Calculated properties

At the ωB97X-D3(BJ) level, the transition state of the gas-phase protolysis Sc(Me-amd)Cp2 + CH3OH → Sc(Me-amd)(CH3O)Cp + CpH (singlet path; Me-amd: N,N'-dimethylacetamidinate) shows a Sc···C separation in the bond undergoing cleavage of 2.61 angstrom, a Mayer bond order of the scissile scandium–carbon bond of 0.60, a H···O separation in the bond undergoing cleavage of 1.33 angstrom, a Mayer bond order of the scissile hydrogen–oxygen bond of 0.31, a Sc-O distance (forming bond) of 2.04 angstrom and a Mayer bond index for the forming Sc-O bond of 0.58.
According to DFT-r2SCAN, interstitial H in a non-crystalline In-Sn-Zn mixed oxide (In:Sn:Zn = 3:1:2 by moles of metal) (remark: a learned potential made the glass; not checked against measurements; the RPA puts such levels lower in energy; some of its traps are shallow in r2SCAN, and may ionise in a larger cell) has a sample-to-sample standard deviation of the +1/-1 charge-state transition level, between the ground-state sites of each charge of 0.14 eV.
According to HSE06-D3(BJ)//r2SCAN+rVV10, the etch step (*N)2(*NH)Si(CH3) + H2O(g) → (*N)2(*NH)Si(OH) + CH4(g) (H2O replacing CH3) on β-Si3N4(0001) with NH2 and NH coverages of 6.0 and 6.0 nm⁻² (1.50 nm² cell) (remark: not checked against measurements) has an E_ads of the reactant (negative if bound) of -0.49 eV, a reaction energy from separated reactants to separated products of -1.48 eV, a reaction energy from separated reactants to adsorbed products of -1.64 eV and an E_des of the gaseous product of 0.16 eV.
According to DFT-HSE06, C replacing O neighboring La replacing Hf (CO–LaHf) in monoclinic HfO2 (on the O site with 4 Hf neighbours at a mean 2.20 Å, net spin 0 μB at charge -1 and 1 μB at charge -2, in a metastable form at charge -1) (remark: a lower electronic state was found; such values missed their lab check) has a relaxation energy in charge state -1, from the equilibrium geometry of charge state -2 of 0.85 eV, a Huang–Rhys factor on the q = -1 potential energy surface, starting from the q = -2 structure of 25, an accepting-mode phonon energy ħΩ for charge state -1, along the -1/-2 configuration coordinate of 27 meV, a relaxation energy in charge state -2, from the equilibrium geometry of charge state -1 of 0.86 eV, a Huang–Rhys factor on the q = -2 potential energy surface, starting from the q = -1 structure of 25 and an accepting-mode phonon energy ħΩ for charge state -2, along the -1/-2 configuration coordinate of 27 meV.
According to ωB97M-V/SMD//B3LYP-D4 with no outer waters, the reaction [Co(H2O)6]²⁺ + C6H8N3O2⁻ ⇌ [Co(C6H8N3O2)(H2O)3]⁺ + 3 H2O in aqueous solution (ligand, in any protonation state: L-histidinate) (remark: this method missed its lab check; the method's mean absolute error on like measurements is 9.3 log units) has a log K for binding at 25 °C of 19.4 and a standard reaction free energy ΔG° at 25 °C of -110.7 kJ mol⁻¹.
According to r2SCAN on HSE06 geometries, Hf on Al's site next to interstitial H in theta-Al2O3 (space group C2/m) (charge +1, spin 1/2, on the Al site with 6 O at a mean 1.93 Å, about Cs symmetry, nucleus: H with 1 O at 1.09 Å and 1 Hf at 2.48 Å, part of the defect and with the most spin) (remark: this charge is never the stable one) has an isotropic hyperfine constant a of the ¹H nucleus of 159 MHz, a ¹H dipolar hyperfine coupling T (A∥ = a_iso + 2T) of 26.9 MHz and a Voronoi spin population of the atom of 0.345 electrons.
According to DFT-r2SCAN, (10-10) cleavage with Ni occupying interstitial sites on the fracture plane in hexagonal Al1 N1 (space group P6_3mc, No. 186) (wurtzite structure, 1.62 Ni per nm² or 1 per 4 primitive cells of the plane, neutral cell, cut between atomic planes 1.79 Å apart, with Al and N outermost on both sides) (remark: not checked against measurements; may depend on the slab's thickness) has a relaxed ΔW_sep per Ni atom (bulk-to-surface E_seg, negative if embrittling) of -3.20 eV, a relative change in relaxed W_sep vs. the pure crystal of -17.1 % and an energy per unit cross-sectional area to cleave into two relaxed surfaces of 4.01 J/m².
According to r2SCAN+rVV10, a free-standing (001) slab of polar orthorhombic (Pca21) Hf0.5Zr0.5O2 with 6 cation layers (polar axis c, Hf and Zr in alternate planes, with 1 HCl taken up on each face per 26 Å² cell, faces named by its polarization as cut) (remark: not checked against measurements; the film left that phase as it relaxed, and what it became depends on the search) has an excess stress per surface in the direction of the 5.04 Å cell edge (positive values tensile) of -1.43 N/m, an excess in-plane normal force per unit width per face perpendicular to the 5.04 Å cell edge (positive in tension) of -0.23 N/m and an absolute excess shear stress per surface along the 5.04 Å lattice vector of 1.77 N/m.
According to RPBE//rev-vdW-DF2, the reaction MoO(acac)2(OH)* → MoO2(acac)2* + H* on Mo(111) (acac: acetylacetonate) (remark: this method puts whole depositions too far uphill; close to its periodic image, so may depend on the cell's size) has a ΔrE for separately adsorbed species of -0.17 eV.
At the r2SCAN+rVV10//rev-vdW-DF2 level, the reaction of adsorbed cyclo[CH(O)CH2CH2CHCHCH2CH2CH] with adsorbed O to adsorbed cyclo[CCH(O)CH2CH2CHCHCH2CH2] and OH on Ir(100) (remark: not checked against measurements) shows a ΔrE for separately adsorbed species of -1.07 eV.
At the DFT-r2SCAN level, an interstitial K atom (K_i) in monoclinic B4 C1 (space group Cm, No. 8) shows a nearest-neighbor K-C distance (charge state +1) of 2.22 angstrom and a nearest-neighbor K-C distance (charge state 0) of 2.21 angstrom.
At the r2SCAN+rVV10 level, a free-standing (001) film of 6 cation layers cut from monoclinic (P21/c) ZrO2 (2×1 cell, bare, doped with 2 Al for Zr and 1 O vacancy per 54 Å² cell, dopants in the second cation layer) (remark: not checked against measurements) shows a layer-resolved mean bond-vector change on doping, cation layer 1 from the dopant side of 0.26 angstrom, a layer-resolved mean bond-vector change on doping, cation layer 2 from the dopant side of 0.63 angstrom, a layer-resolved mean bond-vector change on doping, cation layer 3 from the dopant side of 0.33 angstrom, a layer-resolved mean bond-vector change on doping, cation layer 4 from the dopant side of 0.06 angstrom, a layer-resolved mean bond-vector change on doping, cation layer 5 from the dopant side of 0.03 angstrom and a layer-resolved mean bond-vector change on doping, cation layer 6 from the dopant side of 0.02 angstrom.
According to binary-encounter-Bethe (BEB) theory on G0W0 levels//ωB97X-D3(BJ), gaseous Mo(NtBu)2H (name: bis(tert-butylimido)hydridomolybdenum) (remark: not checked against measurements) has a total electron-impact ionization cross section at 8 eV of 0.0985 Å², a total electron-impact ionization cross section at 10 eV of 0.620 Å², a total electron-impact ionization cross section at 12 eV of 1.98 Å², a total electron-impact ionization cross section at 15 eV of 5.75 Å², a total electron-impact ionization cross section at 20 eV of 13.6 Å² and a total electron-impact ionization cross section at 30 eV of 24.4 Å².
According to r2SCAN on r2SCAN+rVV10 geometries, a C atom (in C8H22N2Si; bonded to 3 C and N; C-C 1.52 to 1.53 Å, C-N 1.54 Å) of reacted SiH2(NHtBu)2 (turned into C8H23N2Si (with H from the slab, on Ru)) on Ru(0001), with a full layer of H in fcc hollows (coverage 0.63 per nm²) (remark: other products may be lower) has a C Bader charge (ground state) of 0.30 e.
According to DD-PBE0 on HSE06 geometries, Pt replacing Mg (PtMg) in rock-salt MgO (charge 0, spin 1, about Oh symmetry, nucleus: Pt with 6 O at 2.23 Å, part of the defect and with the most spin) (remark: transition-metal guests' couplings missed their lab check; the orbital term is left out, and may be large) has an axial hyperfine parameter b for platinum-195 (defined by A∥ = a + 2b) of 0.00 MHz.
At the DD-r2SCAN level, Bi on Ge's site next to a vacancy of Ge in diamond-cubic Ge (space group Fd-3m) (in its lowest form at each charge) shows a relaxation volume of the defect with charge 0 of -3.0 Å3, a min. slope of formation energy vs. (001) biaxial tensile strain across orientational variants of the defect, charge 0 of -14 meV/%, a maximum dE_f/dε over defect orientations for biaxial tensile strain in the (001) plane, charge state 0 of 34 meV/%, a strain sensitivity of the defect formation energy under [110] uniaxial tensile stress, signed minimum over orientations (q = 0) of -15 meV/% and a rate of change of the formation energy with uniaxial-stress tensile strain along [110], q = 0, highest value over orientations of 27 meV/%.
According to r2SCAN with half a core hole, an O atom (neighbours Ga at 1.92 Å (which has 5 O), Zn at 2.07 Å (4 O), In at 2.12 Å (4 O), Zn at 2.25 Å (5 O); 3.31 Å from the defect) at an O vacancy (charge 0; the missing O was bonded to 3 In; nearest metals In at 1.9 Å, In at 1.9 Å, In at 2.3 Å, Zn at 3.5 Å and Zn at 3.5 Å) in amorphous indium gallium zinc oxide with an atomic ratio of In:Ga:Zn = 3:1:2 (1 eV broadening, energy scale calibrated to ZnO's measured peak) (remark: not checked against measurements; a learned potential made the glass) has an O K-edge XAS peak cross-section (1st of 4 peaks) of 0.41 Mb, a σ_peak (O K-edge, 2nd of 4 peaks) of 1.43 Mb, an oxygen K-edge X-ray absorption cross section at peak 3 of 4 of 0.88 Mb and an O K-edge absorption cross section at the 4th of 4 peaks of 0.37 Mb.
According to DFT-r2SCAN, the 13 non-hydroxyl O atoms (those within 4 Å of the defect) at interstitial H (charge -1; as a hydroxyl; nearest metals Ga at 2.2 Å, Ga at 2.2 Å, Zn at 2.4 Å, Ga at 2.9 Å and Ga at 3.1 Å) in amorphous Ga-Zn-O with Ga:Zn = 2:1 (remark: not checked against measurements; a learned potential made the glass; metals trap two of the electrons; without the cell's charged background, about 0.2 eV higher per unit of positive charge) has a mean initial-state O 1s core-level shift (CLS) in binding energy vs. the same atoms without the defect of -0.03 eV.
At the ωB97M-V/C-PCM//B3LYP-D4 level, the Si–H bond-breaking reaction of SiH2(OH)-H with water in the aqueous phase (3 further explicit waters, in pure water, associative path) (remark: this method missed its lab check; in ωB97M-V/SMD it lies below a neighboring minimum, so is no barrier from that side) shows a ΔG(separated reactants → TS1) for Si-O formation with 2 H transfers at 25 °C of 99.9 kJ mol⁻¹.
According to one-shot HSE06 on r2SCAN+rVV10 orbitals and geometries, a free-standing (001) slab of polar orthorhombic (Pca21) ZrO2 with 6 cation layers (polar axis c, 1×2 cell, with 2 × (OH⁻ added on the positive face and H⁺ added on the negative face), doped with 2 Ga for Zr and 1 O vacancy per 53 Å² cell, dopants in the outermost cation layer at the polarization's negative face) (remark: the same calculation in r2SCAN+rVV10 missed its lab check; the doped film is only metastable with the dopants in the middle; includes a rearrangement of a face with the dopants in the middle) has a Ga segregation energy relative to the film center, negative when favorable of -0.646 eV per Ga.
At the HSE06 (relaxed in HSE06) level, one added water molecule (whole or as two hydroxyls) in amorphous Ga-Zn oxide (Ga:Zn = 1:1) (mean over sites beside voids) (remark: a learned potential made the glass; not checked against measurements, and a related check on crystals missed) shows an energy of two hydroxyls relative to the intact molecule of -0.35 eV.
According to DFT-PBEsol, diffusion of the substitutional Ru–V_Al complex along the [1-10]-axis Σ3 (111) symmetric tilt grain boundary of RhAl (CsCl type) (remark: not checked against measurements; the defect's lowest form includes an antisite, and might come apart; not relaxed in its magnetic state) has a segregation energy referenced to the identical defect in bulk RhAl (negative values favor segregation) of -1.64 eV.
At the rev-vdW-DF2 level, the band of the Si-O stretch of O bonded to Mo and Si (mixed with the Mo-O stretch of O bonded to Mo and Si; one mode per cell) at the reacting site after the step O-MoCl3(OH)* + H2O → O-MoCl2(OH)2* + HCl (earlier: MoCl5 binds at O-H and loses Cl as HCl, then H2O replaces the grafted group's Cl with OH, releasing HCl) on α-cristobalite SiO2(101) surface with 4.9 single silanol groups per nm² (1.6 nm² cell) (remark: the product may have lower forms) shows a d_avg of the bonds involved in the stretching mode of 1.667 angstrom.
According to DFT-r2SCAN, Al on Si's site next to a vacancy of C in 4H-SiC (space group P63mc) (in its lowest form at each charge) (remark: the spin is unsure; not checked against measurements) has a relaxation volume for q = -1, EF at the VBM of 1.0 Å3, an Ω_rel for q = -1 with EF at the conduction-band minimum of 0.7 Å3, a strain derivative of the defect formation energy, dE_f/dε, for biaxial tension in the (001) plane, q = -1, EF at the VBM of 140 meV/%, a minimum ∂E_form/∂ε over orientations, uniaxial tension along [100] with lateral relaxation, charge state -1, Fermi level at Ev of 26 meV/% and a maximum strain derivative of the defect formation energy over orientations, uniaxial tension along [100], charge state -1, Fermi level at the VBM of 116 meV/%.